DFT results

## cubic aluminum (Al) (space group Fm$\bar{3}$m), vacancy adjacent to hydrogen in an interstitial position
r²SCAN results
remark: not checked against measurements
ΔE$_{f}$ relative to the most stable H site: 0.30 eV